Calculated properties

Within DFT (PBEsol), CdBe2HgSe4 [I-42m, No. 121] is found to have a calculated band gap of 1.00 eV.
ScPtAu2 [P4/mmm, No. 123] (using the ScPtPd2 cell parameters) was studied in r2SCAN-L, where its calculated band gap equals 0.00 eV.
SrZn2O3 [Immm] was studied in DFT (r2SCAN), where its calculated band gap equals 1.87 eV.
Within SCAN, CoNiP [P4/nmm] (-1.5% biaxial strain in the (100) plane) is found to have a calculated band gap of 0.00 eV.
Within r2SCAN+SOC, C12H11Cl3CoN6 [P-1] is found to have a calculated band gap of 1.93 eV.
K2NaTa3O9 [P-3m1, No. 164] ((0001) in-plane biaxial strain of -2.4%, no out-of-plane cell relaxation) was studied in hybrid DFT (HSE06), where its calculated band gap equals 3.67 eV.
Within DFT (r2SCAN), BaCa3Pd6Cu2 [R3m, No. 160] is found to have a calculated band gap of 0.00 eV.
A two-dimensional structure of TaMoS2Se2 was studied in hybrid DFT (HSE06), where its calculated band gap equals 0.00 eV.
Within hybrid DFT (HSE06), CMn2 [C2/m, No. 12] (spiral magnetic structure, 90° turn angle) is found to have a calculated band gap of 0.00 eV.
Within DFT (r2SCAN), Mg2Cd5S5Se2 [Cm, No. 8] is found to have a calculated band gap of 1.73 eV.
K2VCl3F [Immm, No. 71] (alternating spin-up and spin-down (110) planes) was studied in hybrid DFT (HSE06), where its calculated band gap equals 3.95 eV.
Within hybrid DFT (HSE06), Mg3NbIr4 [P4/mmm, No. 123] is found to have a calculated band gap of 0.00 eV.
Zr4NiGa [P4/mcc] (at 6 GPa) was studied in SCAN+rVV10, where its calculated band gap equals 0.00 eV.
Within hybrid DFT (HSE06), Au2CdGeS3Se [Cm] is found to have a calculated band gap of 1.17 eV.
Within DFT (LDA), CsK2RhO2 [I4/mmm, No. 139] is found to have a calculated band gap of 0.62 eV.
spinel Ni2GeO4 (at a pressure of 2.5 GPa) was studied in DD-r2SCANH, where its calculated band gap equals 3.86 eV.
MgCd4S4Se [Imm2, No. 44] was studied in hybrid DFT (HSE06), where its calculated band gap equals 2.27 eV.
Hf4TiMo [Amm2, No. 38] was studied in HSE12s, where its calculated band gap equals 0.00 eV.
Within HSE06+D3(BJ), Ga2NP [Pmma, No. 51] (remark: doubtful: the cells may differ in a second way, such as a distortion that only some of them made, so their differences needn't come from the stated change) is found to have a calculated band gap of 0.38 eV.
Y3Ag2Al7 [R-3m, No. 166] was studied in DFT (r2SCAN), where its calculated band gap equals 0.00 eV.
SrNiSeO6 [P312, No. 149] was studied in LDA+U, where its calculated band gap equals 1.73 eV.
ZnIn5 [Cmmm] was studied in DFT (PBEsol), where its calculated band gap equals 0.00 eV.
In2Ga2S3Te [Pm, No. 6] was studied in hybrid DFT (HSE06), where its calculated band gap equals 1.69 eV.
Within DFT (r2SCAN), Ga2ScAl3N4P2 [Cm, No. 8] is found to have a calculated band gap of 0.32 eV.